At the HSE level, NaBSiS4 in I-4, no. 82 shows a computed lowest direct bandgap of 4.570 eV. According to r²SCAN+rVV10, MgHg4SeTe4 in Imm2 (at 4 GPa) has a computed lowest direct bandgap of 0.155 eV. According to HSE, CdZnI4 in P222_1, no. 17 (at the lattice parameters of ZnCdAt4) has a computed lowest direct bandgap of 3.710 eV. At the r²SCAN-L level, SrMgNH in R3m shows a computed lowest direct bandgap of 2.074 eV. At the HSE level, TiHf3O8 in C2/m, no. 12 ((001) in-plane biaxial strain of -2.4%) shows a computed lowest direct bandgap of 4.378 eV. According to DD-RSH-CAM, Hf2Mg2SrO7 in I4/mmm, no. 139 has a computed lowest direct bandgap of 7.573 eV. According to HSE, Al3InS6 in Cm (+1% biaxial strain in the (001) plane) has a computed lowest direct bandgap of 3.530 eV. At the HSEsol level, Cs2POF5 in I4mm, no. 107 shows a computed lowest direct bandgap of 6.441 eV.